Simulation summary

Formula; Symmetry; Case; Method; Remark; Result
OH-terminated amorphous InGaZnO4 (6.9 OH/nm²); -; "reaction O-SiH2I* + H2O → O-SiH2(OH)* + HI (co-reactant's ligand exchange; following O-H* + SiH2I2 → O-SiH2I* + HI; the grafted Si is bonded to one O of the surface), periodic surface cell, 1.16 nm²"; transition-state theory on rev-vdW-DF2//r2SCAN+rVV10; "r2SCAN+rVV10 missed its lab check on barriers; a higher saddle may lie on the way; a lower path may exist; one patch of a glass that a learned potential made; the products lie above the transition state"; "log₁₀ of the rate of crossing the barrier from the gas, per free site, in s⁻¹, at p = 1 Torr and T = 200 °C 0.6; log₁₀ of the rate of crossing the barrier from the gas, per free site, in s⁻¹, at p = 1 Torr and T = 300 °C 0.6; log₁₀ of the rate of crossing the barrier from the gas, per free site, in s⁻¹, at p = 1 Torr and T = 400 °C 0.7; common logarithm of the rate constant in s⁻¹ for going from an intermediate over the barrier at 100 °C 1.8; common logarithm of the rate constant in s⁻¹ for going from an intermediate over the barrier at 200 °C 4.2; common logarithm of the rate constant in s⁻¹ for going from an intermediate over the barrier at 300 °C 5.9"
one cobalt atom on an unsupported InSe monolayer with one selenium vacancy on the upper side; -; -; rev-vdW-DF2 on r2SCAN+rVV10 geometries; "not checked against measurements; from below, a trap on the path costs more to leave"; "activation energy for passing through the sheet from above, starting from the landing site 0.73 eV; energy barrier for penetration through the sheet from below, measured from the landing site 0.23 eV"
BH/W(110); -; cell cross-section 1.14 nm^2; rev-vdW-DF2; -; "work function at a coverage of 20.2 per nm² 4.77 eV; mean Bader partial charge summed over each adsorbate, at 20.2 adsorbates per square nanometer -0.30 e; work function at a coverage of 23.7 per nm² 4.83 eV; mean Bader partial charge summed over each adsorbate, at 23.7 adsorbates per square nanometer -0.25 e"
CH3NCH2(ads) → CH2NCH2(ads) + H(ads) on Si-terminated tetragonal WSi2(112); -; -; harmonic transition-state theory on rev-vdW-DF2; "this method missed its lab check on barriers; the surface itself rearranges"; "log10 of the forward rate coefficient in s⁻¹ at 200 °C 6.8; log10 of the forward rate coefficient in s⁻¹ at 300 °C 7.8; log10 of the forward rate coefficient in s⁻¹ at 400 °C 8.5"
AlBr3; P21/c, No. 14; -; r2SCAN+rVV10//rev-vdW-DF2; not checked against measurements; harmonic formation enthalpy at 298 K relative to solid Al and gaseous Br2 at 1 bar -1.437 eV/atom
amorphous In-Ga-Zn oxide (In:Ga:Zn = 2:2:1); -; "O atom (bonded to 2 In, 1 Ga and 1 Zn; 2.52 Å from the defect) at interstitial H (charge -1; as H on metal; nearest metals In at 1.8 Å, In at 1.9 Å, Ga at 2.7 Å, Ga at 3.2 Å and In at 3.4 Å)"; r2SCAN meta-GGA; "such values missed their lab check; a learned potential made the glass; usually not the lowest form at this charge"; "¹⁷O C_Q -2.08 MHz; EFG asymmetry parameter η 0.84"
gas-phase reaction SnMe2 → SnMe + Me; -; -; r2SCAN-D4//PBE0-D3(BJ); spin-orbit coupling is treated only roughly; bond dissociation enthalpy (BDE) at 298 K 211.5 kJ/mol
non-crystalline In–Ga–Zn oxide with [In]:[Ga]:[Zn] = 3:1:2; -; "O atom (of a hydroxyl; neighbours Zn at 1.99 Å (which has 4 O), In at 2.16 Å (6 O), Ga at 2.30 Å (5 O); H at 0.973 Å; 0.97 Å from the defect) at interstitial H (charge +1; as a hydroxyl; nearest metals Zn at 2.5 Å, In at 2.7 Å, Ga at 2.8 Å, Ga at 3.0 Å and In at 3.1 Å)"; HSE06 on r2SCAN geometries; "such values missed their lab check; a learned potential made the glass; the structure isn't a minimum in HSE06"; "¹⁷O C_Q -5.99 MHz; EFG asymmetry parameter η 0.58"
unimolecular decomposition PO2F⁻ → O + POF⁻ in vacuum; -; -; ωB97M-V//ωB97X-D3(BJ); not checked against measurements; D(0 K) 5.81 eV
(0001)-oriented α-Al2O3 with a hydroxylated surface, 15.3 bridge-bonded OH per nm²; -; "reaction O-H* + O-SiH2I* → (O)2SiH2* + HI (later ligand exchange; following O-H* + SiH2I2 → O-SiH2I* + HI; the grafted Si is bonded to one O of the surface), periodic surface cell, 1.37 nm²"; RPBE//r2SCAN+rVV10; "not checked against measurements; other bonds change too"; reaction energy with products at infinite separation 0.44 eV
free-standing (011) slab of polar orthorhombic (Pca21) HfO2 with 8 cation layers; -; polar axis along c, under +3% biaxial strain, 1 OH⁻ adsorbed on the positive surface and 1 H⁺ on the negative surface per 39 Å² cell; one-shot HSE06 on r2SCAN+rVV10 orbitals and geometries; "not checked against measurements; sensitive to the arrangement of H; the k-mesh can miss a band edge"; "bulk-based EA of the positively polarized surface 2.16 eV; electron affinity E_vac − EC (bulk EC, surface with negative bound polarization charge) 0.35 eV"
tetragonal SrTiO3; I4/mcm, No. 140; Cu_{Ti} defect, charge -2, spin 1/2, about C1 symmetry, nucleus: O with 2 Ti at 1.93 to 2.03 Å and 2 Sr at 2.67 to 2.69 Å, 5.86 Å from the atom with the most spin; r2SCAN on HSE06 geometries; some of the distortion may be the host's own; "¹⁷O quadrupole coupling constant -1.03 MHz; Voronoi spin population of the atom 0.005 electrons"
F on O's site in amorphous In-Ga-Zn oxide (In:Ga:Zn = 5:1:6); -; mean over sites, Fermi level at the conduction band minimum, against ½F2 and ½O2; HSE06 (relaxed in HSE06); "a learned potential made the glass; not checked against measurements; some sites trap no further electrons"; energy of formation for charge state +1 -1.26 eV
α-quartz SiO2(0001) with 9.7 geminal silanols per nm²; -; ordered monolayer of the aminosilane C8H21NSi (O-H* + R-SiMe2(NMe2) → O-SiMe2R* + HNMe2, R = butyl), 3.25 molecules per nm², 2 per cell; BEEF-vdW on rev-vdW-DF2 geometries; "this kind of calculation missed its lab check; such changes were mostly too negative"; change in work function after coating, taken as the vacuum-level step with band bending neglected -1.18 eV
clean Ru(0001) surface; -; "reaction Hf(NMe2)4 → Hf(NMe2)3* + NMe2* (Hf(NMe2)4 = tetrakis(dimethylamido)hafnium) at a full inhibitor layer of methoxytrimethylsilane (bound by SiMe3(OMe) → SiC4H11O* + ½ H2; 2.5 per nm²), simulation cell cross-section 1.57 nm²"; optB88-vdW//r2SCAN+rVV10; "not checked against measurements; from a constrained structure, not a true saddle; the inhibitors move aside, over an unknown barrier"; "transition-state energy relative to the separated reactants 0.47 eV; ETS − EIS, with the adsorbed state as initial state (IS) 1.36 eV; transition-state energy difference between the inhibited and uninhibited surfaces (inhibited − uninhibited, each at its best site) 3.03 eV"
a free-standing (0001) film of 7 cation layers cut from wurtzite (P63mc) ZnO; -; bare; r2SCAN+rVV10; not checked against measurements; "⟨d_bond⟩ in cation layer 1 from the P+ face 1.904 angstrom; ⟨d_bond⟩ in cation layer 2 from the P+ face 1.950 angstrom; ⟨d_bond⟩ in cation layer 3 from the P+ face 1.949 angstrom; ⟨d_bond⟩ in cation layer 4 from the P+ face 1.949 angstrom; ⟨d_bond⟩ in cation layer 5 from the P+ face 1.949 angstrom; ⟨d_bond⟩ in cation layer 6 from the P+ face 1.943 angstrom"
gas-phase elimination of atomic fluorine from SFCl⁺ yielding SCl⁺; -; -; ωB97M-V//ωB97X-D3(BJ); not checked against measurements; D(0 K) 3.52 eV
non-crystalline In–Ga–Zn oxide with [In]:[Ga]:[Zn] = 1:1:2; -; "O atom (bonded to 1 Ga and 2 Zn; 2.50 Å from the defect) at interstitial H (charge -1; as H on metal; nearest metals Zn at 1.7 Å, In at 2.0 Å, Zn at 2.5 Å, Ga at 3.1 Å and Zn at 3.1 Å)"; HSE06 on r2SCAN geometries; "such values missed their lab check; a learned potential made the glass; usually not the lowest form at this charge"; ¹⁷O C_Q 5.25 MHz
solid Mo(C9H15N2Si)2O2 (C9H15N2Si has SMILES Cc1cccc([N-][Si](C)(C)C)n1); -; molecular crystal, space group P21/c, 4 formula units per primitive cell; rev-vdW-DF2; -; "crystal density 1.460 g/cc; unique-axis length 11.610 angstrom"
NiAl; Pm-3m; (3 3 -1) surface, unreconstructed, vicinal to (110), lowest-energy edge termination in PBEsol at midway chemical potentials, whose least coordinated atom is Al with 7 neighbours, with 0.5 more Al atoms per period than the crystal and its terraces would have; LDA on rescaled PBEsol geometries; not checked against measurements; work function φ 4.75 eV
gas-phase dissociative ionization e⁻ + InMe(OSiMe3) → In(OSiMe3) + CH3⁺ + 2 e⁻; -; -; ωB97M-V//ωB97X-D3(BJ); not checked against measurements; 0 K thermochemical limit for the reaction 10.30 eV
surface reaction CCHC_ads → CHC_ads + C_ads over Co(0001); -; -; harmonic transition-state theory on r2SCAN+rVV10//rev-vdW-DF2; "the same calculation in rev-vdW-DF2 missed its lab check on barriers; the barrier may be too low, as DFT didn't follow the whole path"; "log10 of the forward rate coefficient in s⁻¹ at 200 °C 1.8; log10 of the forward rate coefficient in s⁻¹ at 300 °C 3.8; log10 of the forward rate coefficient in s⁻¹ at 400 °C 5.3; log10 of the reverse rate constant in s⁻¹ at 300 °C, per site at unit coverages 4.7"
AlMe2(OiPr) adsorbed on β-Si3N4(0001) with 6.0 NH2 and 6.0 NH per nm²; -; molecular adsorbate, areal density 0.67 nm⁻²; HSE06-D3//r2SCAN+rVV10; "not checked against measurements; counts from the monomer, though the vapour can be largely dimers"; binding energy to the surface (negative if bound) -1.89 eV
non-crystalline In–Ga–Zn oxide with [In]:[Ga]:[Zn] = 1:2:1; -; "O atom (bonded to 1 Ga and 2 Zn; 3.42 Å from the defect) at interstitial H (charge -1; as H on metal; nearest metals Zn at 1.6 Å, In at 2.2 Å, Ga at 2.2 Å, Ga at 3.3 Å and Zn at 3.6 Å)"; HSE06 on r2SCAN geometries; "such values missed their lab check; a learned potential made the glass; usually not the lowest form at this charge; includes a lasting rearrangement of the glass"; ¹⁷O C_Q 5.00 MHz
SrHfO3 crystallized in a perovskite lattice; -; (111)-oriented film under -2% biaxial strain, space group P21/c, pseudocubic axes with a ≤ b ≤ c, single domain, 0 K, constant strain; DFT-LDA; not checked against measurements; "out-of-plane εr between E = −1 and +1 MV/cm 27.8; electric-field-induced polarisation normal to the film plane at 1 MV/cm 2.37 μC/cm2; energy density ∫E dP on charging to 1 MV/cm along the surface normal 1.19 J/cm³"
non-crystalline SiOCN with 11 atom % H (represented by Si40O40N18C10H14); -; reaction Si-O + HF → Si-F + H-O of one molecule with one Si-O bond, TS for attack on Si with 4 O ligands, at one bond of length 1.63 Å selected for a low transition state, leaving O attached to 2 Si at 144° relative to the bond; r2SCAN+rVV10; the glass is a bond-switching model; "imag. freq. (rest of host fixed) 434 1/cm; distance between the attacked Si and the leaving O 1.79 angstrom; d(Si–F) between the attacked atom and the F from the molecule 2.01 angstrom; F–H distance (F from the molecule, H the transferred atom) 1.15 angstrom; r(leaving O···transferred H) 1.22 angstrom"
one extra Al atom in carbon-doped silicon oxide (SiCOH) with a 1:3 methyl-to-Si ratio; -; +1 charge state, Fermi level at the middle of the gap, averaged over supercells using the most stable site in each; PBEsol on r2SCAN geometries; "not checked against measurements; the glass is a bond-switching model"; "solution energy relative to bulk Al 0.91 eV; incorporation energy relative to an isolated Al atom -2.90 eV"
polar orthorhombic (Pca21) ZrO2 with Ge on 6.25% of the cation sites; -; film orientation (001), biaxial strain -3%, one Zr30Ge2O64 SQS, switching path: uniform, via Pbcm, oxygen through the cation planes; r2SCAN meta-GGA; not checked against measurements; "polarization reversal barrier 113.2 meV per formula unit; end-point energy difference of the switching path (final minus initial) at fixed dopant arrangement 0.3 meV per formula unit; ½ΔP on switching, c-axis component 73.6 μC/cm2"
LaCu2; P6/mmm, No. 191; monocrystalline with (0001) top facet, current flow along [11-20], zero surface specularity; r2SCAN + a Boltzmann size-effect model; "not checked against measurements; its bulk resistivity comes from a calculation that missed its lab check"; "square-wire resistivity at 295 K and 5 nm linewidth 31.2 μΩ cm; square-wire resistivity at 295 K and 10 nm linewidth 23.8 μΩ cm; square-wire resistivity at 295 K and 20 nm linewidth 20.0 μΩ cm"
atomic H on adsorbate-free rutile TiO2(110); -; adsorbate surface density 0.87 × 10¹⁸ m⁻²; RPBE-D3//r2SCAN+rVV10; "not checked against measurements; a self-trapped state could be lower; the gap nearly closes, so it's sensitive to the cell and method; depends on the slab's thickness"; "binding energy to the surface (negative if bound) -2.49 eV; ΔE_ads relative to ½ H2(g) -0.21 eV"
Ru substituting for Al at the metastable form of the coincidence interface of RuAl(110) with O-terminated α-quartz SiO2(0001); -; one antisite atom per 1.26 nm², matched at 10:6 surface cells, rotated by 0°, SiO2 strained by 1.1% and -1%; r2SCAN meta-GGA; "not checked against measurements; an idealized interface, with no sites tried inside the SiO2; the partner has distorted; the clean interface may be only metastable; the host has moments that may be an artifact; the interface was relaxed in a higher electronic state"; lowest segregation energy, referenced to a substitutional site in bulk RuAl (negative values favour segregation) -0.33 eV
the aqueous reaction HOCl + GeH2(GeH3)2 → HCl + GeH2(GeH3)(OGeH3); -; undissociated molecules at 1 mol/L in pure water, no explicit solvent; PBE0-D3(BJ)/SMD//B3LYP-D4; checked against only a few measurements; ΔrG(25 °C) -241.7 kJ/mol